Crystal & Symmetry & Functional & Small-sphere absorption in water over the 400–700 nm range [μm²/μm³] & Small-sphere absorption in water over the 700–1350 nm range [μm²/μm³] \\
\hline
CoPtSn$_{4}$ & P4/mmm & r²SCAN & 12 & 5.5 \\